Simulation summary

rhombohedral molybdenum hemicarbide (Mo2C) (space group R-3m) by HISS -> N(E) within ~0.2 eV of EF 0.384 states/eV per atom, Fermi-surface average of vF 7.031 10⁵ m/s
tetragonal TaPd2 (space group I4/mmm) by r²SCAN -> N(E) within ~0.2 eV of EF 0.442 states/eV per atom, Fermi-surface average of vF 4.528 10⁵ m/s
ZrAgAl (space group I4mm), (100) surface, 10.6 Å film by HSE06 -> N(E) within ~0.2 eV of EF 0.551 states/eV per atom
tetragonal Sn3AsTe2(110) (space group I4/mmm), film 12.1 angstroms in thickness by LDA (VWN) (remark: doubtful) -> N(E) within ~0.2 eV of EF 0.470 states/eV per atom
hexagonal LuIrSn (space group P-62m) by r²SCAN+SOC -> N(E) within ~0.2 eV of EF 0.532 states/eV per atom
hexagonal LaPtPdIn (space group P-6m2) by optB88-vdW -> N(E) within ~0.2 eV of EF 0.475 states/eV per atom
ZrTi3Nb3, (001) slab, thickness ≈ 15 Å, indices referred to the ordered cell by optB88-vdW -> N(E) within ~0.2 eV of EF 1.503 states/eV per atom
tetragonal Y2Pt2In(100) (space group P4/mbm), film 11.5 angstroms in thickness by SCAN+rVV10 (remark: doubtful) -> N(E) within ~0.2 eV of EF 0.550 states/eV per atom